DFT results

4H-silicon carbide (P63mc, #186), yttrium incorporated on the silicon sublattice, in its lowest form at each charge
functional: hybrid DFT (HSE06)
remark: not checked against measurements
change in defect formation energy at -1.5% volumetric strain under hydrostatic deformation, charge state -1, Fermi level at the VBM: 327 meV
change in defect formation energy at +1.5% volumetric strain under hydrostatic deformation, charge state -1, Fermi level at the VBM: -319 meV
change in defect formation energy at -2% biaxial strain in the (001) plane for charge state -1, with the Fermi level at the VBM: 785 meV
change in defect formation energy at +2% biaxial strain in the (001) plane for charge state -1, with the Fermi level at the VBM: -987 meV
strain-induced shift in formation energy for the lowest-energy defect orientation, uniaxial stress along [100], -1% strain, q = -1, EF = E_VBM: 102 meV
strain-induced shift in formation energy for the lowest-energy defect orientation, uniaxial stress along [100], +1% strain, q = -1, EF = E_VBM: -217 meV

monoclinic hafnium oxide, carbon–titanium complex (C_O–Ti_Hf), in its lowest form at each charge
functional: hybrid DFT (HSE06)
remark: not checked against measurements
change in defect formation energy at -1.5% volumetric strain under hydrostatic deformation, charge state -2, Fermi level at the VBM: 67 meV
change in defect formation energy at +1.5% volumetric strain under hydrostatic deformation, charge state -2, Fermi level at the VBM: -30 meV
change in defect formation energy at -2% biaxial strain in the (001) plane for charge state -2, with the Fermi level at the VBM: 125 meV
change in defect formation energy at +2% biaxial strain in the (001) plane for charge state -2, with the Fermi level at the VBM: -71 meV
formation energy relative to the unstrained crystal at -1% strain under [100] uniaxial stress, charge -2, Fermi energy at the valence band edge: 88 meV
formation energy relative to the unstrained crystal at +1% strain under [100] uniaxial stress, charge -2, Fermi energy at the valence band edge: -81 meV